Calculations on NiHI (P63/mmc) (+0.75% uniaxial strain along [0001]) with PET-OMAD-S (machine-learned potential) yield a volume of 17.0 Å³/atom.
Calculations on TaNbV2Ni2 (Amm2, #38) with GGA-PBE yield a volume of 14.1 Å³/atom.
With GGA-PBE, we obtain for VTaSe4 (P-6m2, #187) (NM calculation) (remark: doubtful: it includes the strain energy of another functional's geometry) an energy relative to the ferromagnetic start of 93.53 meV per V atom.
Calculations on KBi4O6I (P6/mmm, #191) with LDA yield a volume of 23.8 Å³/atom.
Calculations on Na2MnCl4 (Pbam, #55) (uniaxially strained by +1.5% along [001]) with GGA-PBE yield a net moment of 0.71 μB/atom.
With GGA-PBE, we obtain for TaSbO5 (Pm, #6) (remark: doubtful) a computed band gap of 0.56 eV.
Calculations on lead zirconate (P4mm, #99) with revPBE (remark: doubtful: it includes the strain energy of another functional's geometry) yield an energy of formation of -2.32 eV/atom.
With PBE0@PBE, we obtain for BeZn3Te4 (P3m1, #156) a computed band gap of 3.23 eV.
With HSE06, we obtain for cubic silver oxide (Pn-3m, #224) a computed band gap of 1.23 eV. Measurements on it find a band gap of 1.46 eV.
With r²SCAN, we obtain for ZnIn2GeO6 (P-6m2) a volume of 11.9 Å³/atom.
Calculations on magnesium phosphide (P-3m1, #164) with r2SCAN+D3(BJ) yield an elastic Debye temperature of 472.0 K.
Calculations on DyScTe2 (R-3m, #166) with SCAN yield a net moment of 1.08 μB/atom.
With GGA-PBEsol, we obtain for Mn2Ta2O7 (Fd-3m, #227) (remark: not the ground state) a net moment of 0.91 μB/atom.
Calculations on FeCo2S4 (C2/m) with GGA-PBE yield a mean distance from the S site to its first shell of neighbours of 2.293 Å.
With rev-vdW-DF2, we obtain for W3MoSe6Te2 (P3m1, #156) a hole mass (harmonic mean over directions) of 0.951 m_e.
Calculations on demicheleite-(Br) (bismuth sulfobromide) (+3% isotropic strain within the (100) plane) with PBE+D3 (remark: doubtful) yield a hole mass (harmonic mean over directions) of 0.909 m_e.
With GGA-PBE, we obtain for TaNb3N4 (Pmm2, #25) (uniaxially strained by -1.5% along [010]) a volume of 10.8 Å³/atom.
Calculations on Pb2BiTaO6 (Pmm2, #25) with rVV10 (remark: doubtful) yield a hole mass (harmonic mean over directions) of 1.383 m_e.
Calculations on manganese(II) iodide (C2/m, #12) (uniaxial strain ∥ [010]: +1.6%, transverse dimensions constant) with rev-vdW-DF2 yield a hole mass (harmonic mean over directions) of 0.689 m_e, a largest spin moment on one atom of 4.304 μB, an energy relative to the unstrained cell of 1.214 meV/atom and a uniaxial stress, positive in tension of 0.764 GPa. Experimentally, unstrained MnI2 (CdI2 type, P-3m1) has an ordered moment of 4.6 μB (for Mn, helimagnetic phase).
Calculations on BiTiO3 (R3m, #160) with GGA-PBEsol (remark: doubtful: it includes the strain energy of another functional's geometry) yield an energy of formation of -2.05 eV/atom.
With PET-OMat-S (machine-learned potential), we obtain for ZrHf2SiO8 (Imm2) a volume of 11.6 Å³/atom.
With HSE06@PBE, we obtain for In3GaSe3S (P3m1, #156) a computed smallest direct gap of 1.035 eV.
Calculations on ZrVC2 (R-3m, #166) with r²SCAN yield a density of states within about 0.2 eV of the Fermi level of 0.440 states/eV per atom and a mean Fermi velocity of 4.112 10⁵ m/s.
With HSE06, we obtain for SnSi4Ge5 (Cm) (+2.4% uniaxial strain along [001], other dimensions held) a computed smallest direct gap of 1.187 eV.